Formula, Symmetry, Method, Result
CsK2P2, C2/m, hybrid DFT (HSE06), calculated bandgap energy 0.18 eV
FrZn3F9, P6/mmm, DFT (r2SCAN), luminous transmittance T_lum for a 10 nm thin film 92 %; bandwidth of hyperbolic dispersion 0.00 eV; average imaginary part of the interband relative permittivity (800–2500 nm) 2.8
C8H5Br3FNO, P-1, r²SCAN+rVV10, Vzz(O) -14.4 ×10²¹ V/m²; O-site field-gradient asymmetry parameter 0.15; size of the O NMR quadrupolar coupling CQ 8.94 MHz; highest-frequency O NQR line 2.67 MHz; Vzz(N) -7.23 ×10²¹ V/m²; N-site field-gradient asymmetry parameter 0.37
CsBaAs3, C2/m, r²SCAN+rVV10, first-neighbor distance r(As–As) 2.47 Å; shortest Ba–As bond length 3.23 Å; shortest Cs–As bond length 3.53 Å
Zn3Al2SeS5, R3, DFT (r2SCAN), energy above the ground-state hull 28 meV/atom; E_coh 3.70 eV per atom; D_calc 3.48 g/cm3
Na2Tl2IrO6, C2/m, DFT (r2SCAN), volume per atom 14.2 Å³ per atom
C21H19N3O4, P1, r²SCAN+rVV10, shortest H–N bond length 1.01 Å; shortest C–H bond length 1.08 Å; shortest C–O bond length 1.23 Å; shortest C–N bond length 1.33 Å; first-neighbor distance r(C–C) 1.38 Å
FeRhNbO6, P42nm, hybrid DFT (HSE06), largest absolute integrated magnetization in any Fe atomic sphere 4.03 μ_B; largest absolute integrated magnetization in any Rh atomic sphere 0.55 μ_B